When an additional zirconium atom in the amorphous Ru$_{80}$P$_{20}$ matrix (relaxed from the largest voids, mean over sites) is calculated with RPBE on r2SCAN geometries (remark: not checked against measurements; a learned potential made the glass), the E$_{sol}$ vs. bulk Zr is -0.94 eV.

We ran ωB97X-D3(BJ) on the exchange reaction IrCl(CO)₃(g) + SiH₂I₂(g) → IrI(CO)₃(g) + SiH₂ClI(g) and found that its entropy of activation at 298 K and 1 bar (singlet pathway, from separated reactants) is -184.8 J/(mol K) and its zero-point vibrational energy contribution to the enthalpy of activation from separated reactants along the singlet path is 2.5 kJ mol⁻¹.

We ran r2SCAN+rVV10 on the band of the Si-H stretch of SiH bonded to three Mo (one mode per cell) at the reacting site after the step SiH4 → SiH3* + H* on bare molybdenum (110) substrate (1.1 nm² cell) (remark: the product may have lower forms) and found that its average length of the stretching bonds is 1.484 angstrom and its Cartesian force constant of the bonded pair projected onto the bond axis is 16.8 eV/Å².

When Si–Ge bond cleavage in SiH$_{2}$(GeH$_{3}$)-GeH$_{3}$ (a cluster model of SiGe) by HF$_{2}$⁻ in aqueous solution (1 further explicit water, etchant at 1 mol/L, associative path) is calculated with r2SCAN-D4/SMD//B3LYP-D4 (remark: this method missed its lab check; a lower path may exist; with so few waters the barrier may be far off; ωB97M-V's barriers for Ge and SiGe are far above those from measured etch rates), the Δ‡G at 25 °C (greatest increase from the reactants or any preceding local minimum) is 87.1 kJ mol⁻¹ and the decadic logarithm of the Eyring–Polanyi rate per bond in s⁻¹ at 25 °C with etchant at 1 mol dm⁻³ is -2.5.

When a chromium dopant on a silicon site in sinoite (Si$_{2}$N$_{2}$O) (charge -1, spin 3/2, about C1 symmetry, nucleus: Si with 1 O at 1.62 Å and 3 N at 1.66 to 1.74 Å, 3.02 Å from the atom with the most spin) is calculated with r2SCAN on HSE06 geometries, the atomic spin population (Voronoi partitioning) is 0.013 electrons.

When the reaction SiH3N(CH3)2* → SiH2N(CH3)2* + H* on Si-terminated TaSi2(10-12) precovered with 11.8 Si per nm² (1.53 nm² cell) is calculated with RPBE//rev-vdW-DF2 (remark: the saddle has no imaginary mode on a rigid slab; it binds differently on the clean surface), the transition-state destabilisation relative to the clean surface, both energies referenced to the gas (positive = less stable) is 1.09 eV.

When Be on Al's site next to Li on Al's site in wurtzite AlN [P63mc] (in its lowest form at each charge) is calculated with DD-r2SCAN (remark: not checked against measurements), the algebraically smallest eigenvalue of P$_{ij}$, the elastic dipole tensor, in the -1 charge state with E$_{F}$ at the valence-band edge (positive if the crystal expands) is -7.9 eV, the middle eigenvalue of the elastic dipole tensor, charge state -1, E$_{F}$ at the valence band maximum (positive for lattice expansion) is 4.0 eV and the elastic dipole tensor, max. principal value (q = -1, E$_{F}$ at VBM, > 0 for expansion) is 6.1 eV.

When Mg on Ti's site next to interstitial H in anatase TiO2 [I41/amd] (charge -1, C1 but nearly Cs symmetry, atom: the defect's H, with 1 O as neighbours) is calculated with DFT-r2SCAN, the H···A distance (A = nearest acceptor faced by O–H, here O) is 2.12 angstrom, the donor–acceptor distance d(O···O) for the closest acceptor faced by O–H is 2.61 angstrom and the θ(O-H...O) to the closest acceptor in front of the O-H bond is 109 deg.

When the reaction Co(acac)2* → Co(CH3C(O)CHC(CH2)O)(acac)* + H* on Co/Si-terminated CoSi(100) precovered with 2.6 N(CH3)2 per nm² (1.56 nm² cell, acac: acetylacetonate) is calculated with r2SCAN+rVV10//rev-vdW-DF2 (remark: the same calculation in rev-vdW-DF2 missed its lab check on clean surfaces' barriers; the slab's lower magnetic state isn't used; may be off by tenths of an eV, from the treatment of spin; may be bound too weakly, as this method favours another spin), the transition-state destabilisation relative to the clean surface, both energies referenced to the gas (positive = less stable) is 1.86 eV.

When a surface Ni atom (bonded to 9 Ni, and to N of the adsorbate; 0.1 Å above the adsorbate-free surface's top heavy atom; one of 4 alike) beside the adsorbed product of the step N2H4 → NH2* + NH2* (N2H4 dissociates at its N-N bond) on bare Ni(111) slab (coverage 1.20 per nm²) is calculated with PBEsol ΔSCF on r2SCAN+rVV10 geometries (remark: the product may have lower forms; about the mean of a spin-split line), the XPS chemical shift of Ni 2p3/2 from the substrate component is 0.09 eV.

We ran PBEsol ΔSCF on r2SCAN+rVV10 geometries on an F atom (bonded to Ta; F-Ta 1.88 Å) of intact adsorbed TaF5 on bare Ru(0001) slab (coverage 0.99 per nm²) (remark: not checked against measurements; a charge-transfer final state, so the main line may lie higher) and found that its ΔE$_{B}$(F 1s) + Φ(adsorbate-free surface), relative to the average over 5 F bonded to Ta in gaseous TaF$_{5}$ is -3.85 eV.

When CO$_{2}$/CO-covered δ-Ni$_{2}$Si(100) (b < a < c, Ni-terminated, 5.7 CO/nm²) (1.05 nm² cell) is calculated with rev-vdW-DF2 (remark: this method missed its lab check on clean surfaces), the E$_{ad}$ (negative = bound) is -0.25 eV.

When the ligand transfer F* + TiCl4 → Cl* + TiFCl3, which hands Cl to a top Hf atom (originally bonded to 6 F) on a-HfF$_{4}$ (1.39 nm² cell) is calculated with r2SCAN+rVV10 (remark: this method missed its lab check on barriers; a higher saddle may lie on the way; a lower path may exist; one site of one small amorphous model), the activation energy from the adsorbed state is 0.16 eV, the transition-state energy relative to the separated reactants is -0.76 eV and the transition-state energy relative to the adsorbed products is 0.05 eV.

We ran r2SCAN+rVV10 on the band of the Si-O stretch of O bonded to Hf and Si (mixed with the Hf-O stretch of O bonded to Hf and Si; one mode per cell) at the reacting site before the step O-H* + O-HfI3* → (O)2HfI2* + HI (earlier: HfI4 binds at O-H and loses I as HI) on amorphous SiO$_{2}$ with a surface OH density of 4.1 nm⁻² (1.5 nm² cell) (remark: not checked against measurements; one small patch, and a learned potential made the glass) and found that its absolute IR intensity A per cell (E-field perpendicular to the surface) is 320 km/mol.

When the hydrolysis of the Si–O bond of Si(OH)$_{3}$-OH in aqueous solution (no further explicit waters, etchant at 1 mol/L, an alternative to the lowest path found, associative path) is calculated with LC-ωPBE-D3(BJ)/SMD//B3LYP-D4 (remark: this method missed its lab check), the Δ‡G at 25 °C (greatest increase from the reactants or any preceding local minimum) is 140.2 kJ mol⁻¹.

We ran rev-vdW-DF2 on an ordered monolayer of the carboxylic acid C13H10O2 (R-COOH → RCOO* + ½ H2, R = biphenyl-4-yl) on adsorbate-free Ta(110) surface (3.72 molecules per nm², 2 per cell) (remark: this kind of calculation missed its lab check; such changes were mostly too negative; a carboxylate has bent over, and binds through its carbon too) and found that its coating-induced work function change is -1.27 eV.

When N on Si's site with added H near the interface of nitrided SiO2 on Si(001) (2.6 Å into the Si from interface 1) is calculated with HISS (remark: one site in one model; includes a wider rearrangement of the stack; not checked against measurements), the E$_{b}$(H) at constant q = -1 (vs. free H atom, E$_{b}$ > 0 means bound) is 3.55 eV, the E$_{b}$(H) at constant q = -2 (vs. free H atom, E$_{b}$ > 0 means bound) is 3.21 eV and the BE relative to gas-phase atomic H (E$_{C}$ − E$_{F}$ = 0 in Si, positive = favorable binding) is 3.55 eV.

We ran a mean-field microkinetic model on rev-vdW-DF2 (worse than guessing on published processes) on thermal atomic layer deposition of Pt on Pt(111) using Pt(CH$_{3}$)$_{2}$(cod) followed by O$_{3}$ and then H$_{2}$ (doses: 10 Pa for 2 s then 100 Pa for 10 s then 100 Pa for 10 s, with 5 s purges, cod: 1,5-cyclooctadiene) (remark: this model missed its lab check; the precursor already loosens a ligand as it lands; the model has no sink for the precursor's carbon, so any that stays limits growth; no sign that the precursor is stable; the precursor may go on decomposing, so the real window may end far lower; the film may be impure) and found that its T$_{max}$ of the ALD window (temperature scan from 50 to 400 °C) is 400 °C.

We ran r2SCAN+rVV10 on the band of the rock of CH3 bonded to N (mixed with the antisymmetric deformation of CH3 bonded to N; the highest in wavenumber of 3 such; 4 modes per cell) at the reacting site after the step Hf(NMe2)4 → Hf(NMe2)3* + NMe2* on clean Ge(100)-p(2×2) with buckled dimers (1.3 nm² cell) (remark: the product may have lower forms) and found that its ω$_{harm}$ (lowest mode of the band) is 1236 cm⁻¹ and its ω$_{harm}$ (highest mode of the band) is 1280 cm⁻¹.

When Mn substituting for Al at the coincidence interface of RuAl(110) with Si-terminated 3C-SiC(111) (one solute atom per 1.64 nm², matched at 13:20 surface cells, rotated by 16.1°, SiC strained by 0.8% and -1.3%) is calculated with RPBE (remark: not checked against measurements; an idealized interface, with no sites tried inside the SiC), the segregation energy at the most stable site, relative to a substitutional site in bulk RuAl (negative = favorable segregation) is -0.02 eV.

When HfSSe (Se/Hf/S, bottom to top) atop monolayer HfS$_{2}$, AbC BaC stacking (sites lettered from the bottom, anions in capitals, strained to a common lattice) is calculated with r2SCAN+rVV10 (remark: not checked against measurements), the relative stacking energy (AbC AcB set to zero) is 2.28 meV per unit cell, the vertical distance between the nearest atomic planes of adjacent layers is 3.155 angstrom, the potential step (top vacuum minus bottom vacuum) is -17.8 mV, the in-plane rigid-layer mode frequency is 12.7 cm⁻¹, the rigid-layer breathing mode frequency is 29.1 cm⁻¹ and the Δn$_{e}$ transferred from the lower to the upper layer is 0.99 ×10¹² cm⁻².

When a defect pair of a silicon dopant on a zirconium site and a tantalum dopant on a zirconium site in m-ZrO$_{2}$ (charge -1) is calculated with DFT-r2SCAN (remark: such values missed their lab check), the initial-state O 1s BE shift vs. pristine bulk (one atom, 4.3 Å from defect center) is -0.34 eV, the initial-state O 1s BE shift vs. pristine bulk (one atom, 4.9 Å from defect center) is -0.28 eV and the initial-state O 1s BE shift vs. pristine bulk (one atom, 5.5 Å from defect center) is -0.26 eV.

When a Ga atom (bonded to 5 O; 3.93 Å from the defect) at an O vacancy holding one H (charge -1; as H on metal; the missing O was bonded to 1 In and 2 Ga; nearest metals Ga at 1.6 Å, In at 1.7 Å, Ga at 2.1 Å, Ga at 3.2 Å and Ga at 3.8 Å) in amorphous In-Ga-O with In:Ga = 1:2 is calculated with DFT-r2SCAN (remark: not checked against measurements; a learned potential made the glass; metals trap two of the electrons, and in HSE06 such forms are almost never as stable as charge +1; without the cell's charged background, about 0.2 eV higher per unit of positive charge; with the core hole its sign may differ), the initial-state Ga 1s binding energy relative to the average for gallium in the defect-free film is -0.20 eV and the initial-state chemical shift of the Ga 1s XPS binding energy from the same atom's defect-free value is -0.15 eV.

When a cluster of 6 Cu atoms on Si$_{0.5}$Ge$_{0.5}$(100)-2×1 whose dimer atoms are all singly H-terminated is calculated with r2SCAN+rVV10 (remark: this method missed its lab check; reactions weren't searched for, so a lower one may exist), the energy of the surface-bond-breaking configuration relative to the lowest-energy intact configuration is -2.33 eV.

We ran binary-encounter-Bethe (BEB) theory on Hartree-Fock orbitals with an ωB97M-V threshold on gaseous BCl2(iPr-amd) (name: dichloro(N,N'-diisopropylacetamidinato)borane) (remark: this method missed its lab check) and found that its maximum total ionisation cross section by electron impact is 31.3 Å².

We ran HISS + transition-state theory with a kT/h prefactor on an As dangling bond (back-bonded to two Ga) near the Al$_{2}$O$_{3}$/As-terminated GaAs(001) interface (0.7 Å into the GaAs from interface 1, the upper As-terminated (001) face of GaAs against Al2O3, total charge 0, reaction: As-H → bare As + H on a nearby anion) (remark: one path at one site in one model; not checked against measurements) and found that its log10(k$_{f}$/s⁻¹) with zero-point energy correction at 125 °C is -5.5 and its log10(k$_{f}$/s⁻¹) with zero-point energy correction at 400 °C is 2.2.

We ran r2SCAN+rVV10 on an O atom (in a molecule with no bond to the surface; bonded to C and Si; one of 3 alike) of intact adsorbed Si(nPr)(OMe)3 on β-Si$_{3}$N$_{4}$(0001) surface with 6.0 NH$_{2}$ and 6.0 NH groups per nm² (coverage 0.67 per nm²) and found that its oxygen–carbon bond length is 1.42 angstrom, its oxygen–silicon bond length is 1.64 angstrom and its height h above the top non-H atom of the adsorbate-free slab is 4.8 angstrom.

We ran r2SCAN+rVV10 on rescaled r2SCAN geometries on chlorine trapped by the boron vacancy in HfB$_{2}$ [P6/mmm, #191] (Cl next to 1 B, including the vacancy's formation, Cl taken from Cl2 gas, removed B referred to the pure element) (remark: not checked against measurements) and found that its heat of solution without zero-point correction is 8.95 eV and its impurity solution energy after r2SCAN zero-point correction is 9.00 eV.

We ran optB88-vdW on rev-vdW-DF2 geometries on an ordered monolayer of the alkyne C14H26 (R-C≡CH → RCC* + ½ H2, R = dodecyl) on clean NiAl(110) (3.46 molecules per nm², 2 per cell) (remark: not checked against measurements) and found that its energy change per molecule on reaction of the gas with the uncoated surface (negative if energy is released) is -2.35 eV.

When the aqueous cleavage of the Ti-O bond of Ti(OH)3-OTi(OH)3 (a cluster model of TiO2) by HF2⁻ (3 further explicit waters, etchant at 1 mol/L, a path on which the metal first binds the new group) is calculated with ωB97M-V/C-PCM//B3LYP-D4 (remark: this method missed its lab check; includes the metal's uptake of water; the metal may hold too few waters; forms with a further bridge, which can be much lower, were left out), the activation free energy from the separated reactants to the first transition state (Ti–F bond formation) at 25 °C is -6.1 kJ mol⁻¹, the Gibbs energy at 25 °C of the second transition state, where the titanium–fluorine bond forms, referenced to infinitely separated reactants is -17.0 kJ mol⁻¹ and the free energy of the third transition state (Ti-O bond breaking) with respect to the isolated reactants at 25 °C is -19.1 kJ mol⁻¹.

We ran r2SCAN+rVV10 on the polar Pca2₁ phase of Hf$_{0.75}$Zr$_{0.25}$O$_{2}$ with 6.25 cat.% Sc and compensating vacancies on 1.56% of O sites (stress-free, one quasi-random Hf23Zr7Sc2O63 cell, uniform polarization reversal with the polar and spacer layers swapping roles) (remark: not checked against measurements) and found that its energy difference between the reversed and initial states at fixed dopant positions is 12.9 meV per formula unit and its P$_{s}$ along c (ΔP/2) is 50.7 μC/cm².

When SiH$_{3}$Cl(a) → SiH$_{2}$Cl(a) + H(a) on Si-terminated NiSi$_{2}$(111) predosed to a coverage of 15.6 Ni atoms/nm² (1.15 nm² cell) is calculated with r2SCAN+rVV10//rev-vdW-DF2 (remark: the same calculation in rev-vdW-DF2 missed its lab check on clean surfaces' barriers), the energy barrier for the surface reaction from the adsorbed initial state is 0.14 eV, the reverse reaction barrier with respect to separately adsorbed products is 0.34 eV and the E$_{TS}$ relative to the gas-phase reactant is -2.04 eV.